DFT results

DyNiSb2 in P4/nmm, (001) surface, no spin | r²SCAN | surface energy 0.77 J/m²
ZnAl2SnN4 (zinc aluminum tin nitride) in P-42m, No. 111, (221)-oriented surface | r²SCAN (remark: may be polar) | surface energy 2.23 J/m²
Cs2NaP3O9 in P213, (201) surface | r²SCAN | surface energy 0.30 J/m²
DyScRhAg intermetallic in F-43m, No. 216, (331)-oriented surface | GGA-PBEsol | surface energy 1.27 J/m²
VMo2 in P-3m1, (01-11) surface | r²SCAN | surface energy 3.02 J/m²
Pt5Se4 (platinum selenide) in P21/c, No. 14, (10-3)-oriented surface | r²SCAN | surface energy 0.65 J/m²
U2Cr2C3 (uranium chromium carbide) in C2/m, No. 12, (001)-oriented surface | r²SCAN | surface energy 2.00 J/m²
InAl3As4 in I-42m, (103) surface | r2SCAN+rVV10 | surface energy 1.07 J/m²